Computed values

compound	symmetry	system	method	result
Pt₃W	I4/mmm, no. 139	P = 5 GPa	r²SCAN	lowest optical phonon at the zone centre (negative if imaginary) 109.4 cm⁻¹
Ga4NAs3	Pmm2	-	PBEsol	lowest optical phonon at the zone centre (negative if imaginary) 65.72 cm⁻¹
PdCo₄Pt	P2/m, no. 10	-	PBEsol	lowest optical phonon at the zone centre (negative if imaginary) 95.22 cm⁻¹
GeSb2Te4	R3m	-	vdW-DF3-opt2	lowest optical phonon at the zone centre (negative if imaginary) 26.05 cm⁻¹
Ga₂ZnMgBa	I-4m2, no. 119	-	r²SCAN	lowest optical phonon at the zone centre (negative if imaginary) 87.14 cm⁻¹
CdPb₃Te₄	Pmmm, no. 47	(001) biaxial strain, ε_∥ = +2%, ε_⊥ = 0	PBEsol	lowest optical phonon at the zone centre (negative if imaginary) -48.68 cm⁻¹
InCuPdTi	F-43m, no. 216	-	PBEsol	lowest optical phonon at the zone centre (negative if imaginary) 115.4 cm⁻¹
ZnHgBe₂Te₄	Cm, no. 8	-	SevenNet-l3i5 (machine-learned potential)	lowest optical phonon at the zone centre (negative if imaginary) 25.27 cm⁻¹
delafossite CuLaO₂	-	-2.4% (0001) biaxial strain	PBEsol+U	lowest optical phonon at the zone centre (negative if imaginary) 116.9 cm⁻¹
MoIr5	Cmmm	-	PBEsol	lowest optical phonon at the zone centre (negative if imaginary) 106.5 cm⁻¹
Ga2Al5Sb7	R3m	-	PET-OMat-S+D3(BJ) (machine-learned potential)	lowest optical phonon at the zone centre (negative if imaginary) 26.71 cm⁻¹; mean lattice thermal conductivity at 300 K 24.65 W/(m K); lattice thermal conductivity across the c axis at 300 K 25.86 W/(m K); lattice thermal conductivity along the c axis at 300 K 22.22 W/(m K); mean lattice thermal conductivity at 300 K with a single isotope of each element 25.07 W/(m K)
Au₂B	Pnnm, no. 58	-	HSE06	lowest optical phonon at the zone centre (negative if imaginary) 10.14 cm⁻¹